Calculated properties

| Crystal | Space group | Case | Theory | Remark | Result |
|---|---|---|---|---|---|
| Mg₂CdZnO₄ | Pm | - | DFT-LDA | - | hole mass (harmonic mean over directions) 1.040 m_e |
| GaSe | - | neutral vacancy on the selenium sublattice (V_{Se}) in a sheet, supercell size: 36 atoms, chemical potential limit: Se-rich | DFT (PBEsol) | - | formation energy 2.72 eV |
| Ag₃Sn | Pmmn | (1 0 0) surface, film thickness 7.2 Å | PW91 | - | work function 4.27 eV |
| Tl₃AsSeS₂ | Cm | - | PW91 | doubtful: it includes the strain energy of another functional's geometry | formation energy -0.31 eV per atom |